First-principles data

HfCrKS<sub>4</sub> (Pm, No. 6) by r2SCAN => average volume of potassium atoms by Bader partitioning 21.6 Å³, average volume of chromium atoms by Bader partitioning 9.9 Å³, average volume of hafnium atoms by Bader partitioning 12.0 Å³, average volume of sulfur atoms by Bader partitioning 28.9 Å³
Sc<sub>8</sub>CO<sub>3</sub>N<sub>3</sub> (R-3m, No. 166) by r2SCAN => average volume of scandium atoms by Bader partitioning 10.1 Å³, average volume of carbon atoms by Bader partitioning 15.2 Å³, average volume of oxygen atoms by Bader partitioning 13.1 Å³, average volume of nitrogen atoms by Bader partitioning 14.3 Å³
Bi<sub>4</sub>AuPt<sub>2</sub> (Fd-3m, No. 227) by r²SCAN+rVV10 => average volume of platinum atoms by Bader partitioning 24.5 Å³, average volume of gold atoms by Bader partitioning 32.5 Å³, average volume of bismuth atoms by Bader partitioning 28.2 Å³
SnInNi<sub>2</sub>O<sub>6</sub> (R3, No. 146) by r²SCAN+U => average volume of nickel atoms by Bader partitioning 8.3 Å³, average volume of indium atoms by Bader partitioning 11.7 Å³, average volume of tin atoms by Bader partitioning 10.3 Å³, average volume of oxygen atoms by Bader partitioning 11.8 Å³
ordered Hf<sub>0.5</sub>Zr<sub>0.5</sub>Se<sub>3</sub> (Pm, No. 6) by r²SCAN+rVV10 => average volume of hafnium atoms by Bader partitioning 12.9 Å³, average volume of zirconium atoms by Bader partitioning 13.1 Å³, average volume of selenium atoms by Bader partitioning 27.4 Å³
Ga<sub>4</sub>Ti<sub>5</sub> (P6<sub>3</sub>/mcm, No. 193) by r2SCAN => average volume of titanium atoms by Bader partitioning 12.0 Å³, average volume of gallium atoms by Bader partitioning 21.0 Å³
Rh<sub>2</sub>NiMg<sub>6</sub> (P4<sub>2</sub>/mnm, No. 136) by r2SCAN => average volume of magnesium atoms by Bader partitioning 6.6 Å³, average volume of nickel atoms by Bader partitioning 23.8 Å³, average volume of rhodium atoms by Bader partitioning 42.4 Å³
In<sub>3</sub>Fe<sub>2</sub>La<sub>12</sub> (I4/mmm, No. 139) by r2SCAN => average volume of lanthanum atoms by Bader partitioning 30.8 Å³, average volume of iron atoms by Bader partitioning 25.1 Å³, average volume of indium atoms by Bader partitioning 43.1 Å³
VTiBa<sub>2</sub>S<sub>6</sub> (P-3m1, No. 164) by r2SCAN => average volume of barium atoms by Bader partitioning 26.2 Å³, average volume of titanium atoms by Bader partitioning 8.6 Å³, average volume of vanadium atoms by Bader partitioning 8.6 Å³, average volume of sulfur atoms by Bader partitioning 26.2 Å³
C<sub>20</sub>H<sub>24</sub>N<sub>2</sub>O<sub>6</sub> (P-1, No. 2) by r²SCAN+rVV10 => average volume of carbon atoms by Bader partitioning 9.3 Å³, average volume of hydrogen atoms by Bader partitioning 6.3 Å³, average volume of oxygen atoms by Bader partitioning 13.7 Å³, average volume of nitrogen atoms by Bader partitioning 14.1 Å³
Fe<sub>2</sub>K<sub>3</sub>Se<sub>4</sub> (Pnma, No. 62) by r²SCAN+rVV10 => average volume of potassium atoms by Bader partitioning 21.5 Å³, average volume of iron atoms by Bader partitioning 13.3 Å³, average volume of selenium atoms by Bader partitioning 38.9 Å³
Zn<sub>4</sub>Ti<sub>3</sub> (R-3, No. 148) by r2SCAN => average volume of titanium atoms by Bader partitioning 12.0 Å³, average volume of zinc atoms by Bader partitioning 17.4 Å³
InPt<sub>4</sub>Sr<sub>2</sub>Ge<sub>3</sub> (P-4m2, No. 115) by r2SCAN => average volume of strontium atoms by Bader partitioning 17.9 Å³, average volume of platinum atoms by Bader partitioning 24.9 Å³, average volume of indium atoms by Bader partitioning 18.4 Å³, average volume of germanium atoms by Bader partitioning 17.0 Å³
Ba3Sr2Pt2 (C2/m) by r2SCAN => average volume of barium atoms by Bader partitioning 38.4 Å³, average volume of strontium atoms by Bader partitioning 32.7 Å³, average volume of platinum atoms by Bader partitioning 46.8 Å³
BeZnTe<sub>2</sub> (R3m, No. 160) by r²SCAN+rVV10 => average volume of zinc atoms by Bader partitioning 16.2 Å³, average volume of beryllium atoms by Bader partitioning 3.3 Å³, average volume of tellurium atoms by Bader partitioning 40.8 Å³
Ga<sub>3</sub>Au<sub>7</sub>Ag (C2/m, No. 12) by r2SCAN => average volume of silver atoms by Bader partitioning 18.0 Å³, average volume of gold atoms by Bader partitioning 21.0 Å³, average volume of gallium atoms by Bader partitioning 13.2 Å³
Co<sub>5</sub>MgLa<sub>2</sub>B<sub>2</sub> (P4/mbm, No. 127) by r2SCAN => average volume of lanthanum atoms by Bader partitioning 18.7 Å³, average volume of magnesium atoms by Bader partitioning 6.5 Å³, average volume of cobalt atoms by Bader partitioning 15.8 Å³, average volume of boron atoms by Bader partitioning 9.1 Å³
La<sub>4</sub>Ca<sub>3</sub>O<sub>9</sub> (R3, No. 146) by r2SCAN => average volume of calcium atoms by Bader partitioning 13.3 Å³, average volume of lanthanum atoms by Bader partitioning 19.5 Å³, average volume of oxygen atoms by Bader partitioning 17.9 Å³
Al<sub>10</sub>Ru<sub>2</sub>U (Cmcm, No. 63) by r2SCAN => average volume of uranium atoms by Bader partitioning 22.2 Å³, average volume of ruthenium atoms by Bader partitioning 36.0 Å³, average volume of aluminum atoms by Bader partitioning 11.5 Å³
C22H28Cl6O9 (R3m) by r²SCAN+rVV10 => average volume of carbon atoms by Bader partitioning 7.9 Å³, average volume of hydrogen atoms by Bader partitioning 5.5 Å³, average volume of oxygen atoms by Bader partitioning 15.4 Å³, average volume of chlorine atoms by Bader partitioning 29.9 Å³
Ga<sub>3</sub>Ru<sub>2</sub>CoSc<sub>3</sub> (P-62m, No. 189) by r2SCAN => average volume of scandium atoms by Bader partitioning 10.5 Å³, average volume of cobalt atoms by Bader partitioning 15.9 Å³, average volume of ruthenium atoms by Bader partitioning 23.2 Å³, average volume of gallium atoms by Bader partitioning 16.8 Å³
AlBaH<sub>5</sub> (Pna2<sub>1</sub>, No. 33) by r2SCAN => average volume of barium atoms by Bader partitioning 25.5 Å³, average volume of aluminum atoms by Bader partitioning 4.5 Å³, average volume of hydrogen atoms by Bader partitioning 10.4 Å³
Co8Ni3 (C2/m) by r2SCAN => average volume of cobalt atoms by Bader partitioning 10.6 Å³, average volume of nickel atoms by Bader partitioning 10.9 Å³
Ag<sub>3</sub>MgBa<sub>2</sub>As<sub>4</sub> (P-4m2, No. 115) by r2SCAN => average volume of barium atoms by Bader partitioning 26.6 Å³, average volume of magnesium atoms by Bader partitioning 7.2 Å³, average volume of silver atoms by Bader partitioning 21.1 Å³, average volume of arsenic atoms by Bader partitioning 28.4 Å³
AlScMgS<sub>4</sub> (Imma, No. 74) by r2SCAN => average volume of magnesium atoms by Bader partitioning 5.5 Å³, average volume of scandium atoms by Bader partitioning 9.9 Å³, average volume of aluminum atoms by Bader partitioning 5.5 Å³, average volume of sulfur atoms by Bader partitioning 29.7 Å³
PuNiAgO<sub>6</sub> (P-31c, No. 163) by r²SCAN+U => average volume of silver atoms by Bader partitioning 13.7 Å³, average volume of nickel atoms by Bader partitioning 8.2 Å³, average volume of plutonium atoms by Bader partitioning 12.9 Å³, average volume of oxygen atoms by Bader partitioning 12.3 Å³
TiNb2Ge6 (C222) by r2SCAN => average volume of titanium atoms by Bader partitioning 10.6 Å³, average volume of niobium atoms by Bader partitioning 14.7 Å³, average volume of germanium atoms by Bader partitioning 17.4 Å³
C10H12ClN3O (P-1) by r²SCAN+rVV10 => average volume of carbon atoms by Bader partitioning 9.0 Å³, average volume of hydrogen atoms by Bader partitioning 5.5 Å³, average volume of oxygen atoms by Bader partitioning 17.0 Å³, average volume of nitrogen atoms by Bader partitioning 13.3 Å³, average volume of chlorine atoms by Bader partitioning 34.3 Å³
DyAu2Al2 (P4/nmm) by r2SCAN => average volume of dysprosium atoms by Bader partitioning 17.7 Å³, average volume of gold atoms by Bader partitioning 31.4 Å³, average volume of aluminum atoms by Bader partitioning 8.1 Å³
ordered SrSn<sub>1.5</sub>Ge<sub>0.5</sub> (Imm2, No. 44) by r2SCAN => average volume of strontium atoms by Bader partitioning 21.8 Å³, average volume of tin atoms by Bader partitioning 37.8 Å³, average volume of germanium atoms by Bader partitioning 32.7 Å³
PdIr<sub>2</sub>Sc<sub>3</sub> (P4/mmm, No. 123) by r2SCAN => average volume of scandium atoms by Bader partitioning 9.9 Å³, average volume of iridium atoms by Bader partitioning 24.4 Å³, average volume of palladium atoms by Bader partitioning 23.4 Å³
Sn<sub>2</sub>Tb<sub>2</sub>O<sub>7</sub> (Fd-3m, No. 227) by r2SCAN => average volume of terbium atoms by Bader partitioning 13.9 Å³, average volume of tin atoms by Bader partitioning 10.0 Å³, average volume of oxygen atoms by Bader partitioning 13.4 Å³